Simulation summary

Q: What does r2SCAN+rVV10 give for cubic F<sub>6</sub>HgMo (space group Fm-3m, #225)?
A: The onset of strong absorption (10 per μm) is 4.615 eV, the reflectance at 589 nm is 4.381 %, the refractive index at 589 nm is 1.529, the extinction coefficient at 589 nm is 0.000, the refractive index at 193 nm is 1.155 and the extinction coefficient at 193 nm is 0.588.

Task: estimate the r²SCAN result for rhombohedral N<sub>5</sub>Sc<sub>4</sub>Y (space group R-3m, #166) (-2% axial strain in the [1-100] direction).
Answer: volume 12 Å³/atom

Q: What does GGA-PBEsol give for trigonal AlCu<sub>2</sub>MnO<sub>4</sub> (space group P-3m1, #164)?
A: The magnetic moment is 0.2 μB/atom.

Q: What does LAK give for rhombohedral Se<sub>5</sub>Sn<sub>3</sub>Te (space group R3, #146) (remark: doubtful: it includes the strain energy of another functional's geometry)?
A: The formation energy is -0.3 eV/atom.